Computed values

[PET-OMat-S (machine-learned potential)] K2MnCl4Br2 in I4/mmm: formation energy = -1.50 eV/atom
[DFT (r2SCAN)] Au2Ag7Ga2 in C2/m: formation energy = -0.02 eV/atom
[WC] Ag4AuSn in C2/m: formation energy = -0.05 eV/atom
[DFT (r2SCAN)] Nb3Co4Ge4 in Immm: formation energy = -0.31 eV/atom